Computed values

Formula	Space group	Case	Functional	Remark	Result
tungsten	Pm3̄n	Ir dissolved	r²SCAN	this method missed its lab check	activation energy for interstitial diffusion at equilibrium, referenced to the most stable site 8.05 eV
Ta4N5	I4/m	dissolved Be, rich limits set by the pure elements or spontaneous vacancies, ignoring other compounds	PBEsol on r2SCAN geometries	not checked against measurements; this route is in doubt	equilibrium activation energy for diffusion by the interstitial mechanism, relative to its most stable site (Ta-rich limit) 4.96 eV; equilibrium activation energy for diffusion by the interstitial mechanism, relative to its most stable site (N-rich limit) 6.63 eV
molybdenum monocarbide	P6̄m2	Na dissolved, chemical-potential range limited by precipitation of the pure elements or by vacancies forming spontaneously, without other compounds as competing phases	RPBE on r2SCAN geometries	not checked against measurements	equilibrium activation energy for diffusion by the interstitial mechanism, relative to its most stable site (Mo-rich limit) 5.56 eV; equilibrium activation energy for diffusion by the interstitial mechanism, relative to its most stable site (C-rich limit) 5.93 eV
iridium monosilicide	Pnma	Os dissolved, chemical-potential range limited by precipitation of the pure elements or by vacancies forming spontaneously, without other compounds as competing phases	optB86b-vdW on r2SCAN geometries	not checked against measurements	equilibrium activation energy for diffusion by the interstitial mechanism, relative to its most stable site (Ir-rich limit) 3.85 eV; equilibrium activation energy for diffusion by the interstitial mechanism, relative to its most stable site (Si-rich limit) 5.14 eV
RuSi	Pm-3m	dissolved Li, rich limits set by the pure elements or spontaneous vacancies, ignoring other compounds	r²SCAN	not checked against measurements	equilibrium activation energy for diffusion by the interstitial mechanism, relative to its most stable site (Ru-rich limit) 6.79 eV; equilibrium activation energy for diffusion by the interstitial mechanism, relative to its most stable site (Si-rich limit) 6.52 eV
Ta2N	P-31m	dissolved Cr, rich limits set by the pure elements or spontaneous vacancies, ignoring other compounds	optB86b-vdW on r2SCAN geometries	not checked against measurements	equilibrium activation energy for diffusion by the interstitial mechanism, relative to its most stable site (Ta-rich limit) 5.41 eV; equilibrium activation energy for diffusion by the interstitial mechanism, relative to its most stable site (N-rich limit) 6.96 eV
niobium disilicide	P6₂22	Pd dissolved, chemical-potential range limited by precipitation of the pure elements or by vacancies forming spontaneously, without other compounds as competing phases	r²SCAN	not checked against measurements	equilibrium activation energy for diffusion by the interstitial mechanism, relative to its most stable site (Nb-rich limit) 3.63 eV; equilibrium activation energy for diffusion by the interstitial mechanism, relative to its most stable site (Si-rich limit) 3.44 eV
dititanium nitride	P4₂/mnm	Ir dissolved, chemical-potential range limited by precipitation of the pure elements or by vacancies forming spontaneously, without other compounds as competing phases	optB86b-vdW on r2SCAN geometries	not checked against measurements; a lower, disordered structure isn't counted; this route is in doubt	equilibrium activation energy for diffusion by the interstitial mechanism, relative to its most stable site (Ti-rich limit) 2.02 eV; equilibrium activation energy for diffusion by the interstitial mechanism, relative to its most stable site (N-rich limit) 4.20 eV
dinickel silicide	Pnma	Mo dissolved, chemical-potential range limited by precipitation of the pure elements or by vacancies forming spontaneously, without other compounds as competing phases	RPBE on r2SCAN geometries	not checked against measurements; this route is in doubt	equilibrium activation energy for diffusion by the interstitial mechanism, relative to its most stable site (Ni-rich limit) 4.40 eV; equilibrium activation energy for diffusion by the interstitial mechanism, relative to its most stable site (Si-rich limit) 5.17 eV
TiSi	Pnma	dissolved Cd, rich limits set by the pure elements or spontaneous vacancies, ignoring other compounds	optB86b-vdW on r2SCAN geometries	not checked against measurements	equilibrium activation energy for diffusion by the interstitial mechanism, relative to its most stable site (Ti-rich limit) 6.77 eV; equilibrium activation energy for diffusion by the interstitial mechanism, relative to its most stable site (Si-rich limit) 5.56 eV
tantalum nitride	P6̄2m	V dissolved, chemical-potential range limited by precipitation of the pure elements or by vacancies forming spontaneously, without other compounds as competing phases	optB86b-vdW on r2SCAN geometries	not checked against measurements; may not be converged with the cell's size; this route is in doubt	equilibrium activation energy for diffusion by the interstitial mechanism, relative to its most stable site (Ta-rich limit) 8.27 eV; equilibrium activation energy for diffusion by the interstitial mechanism, relative to its most stable site (N-rich limit) 10.95 eV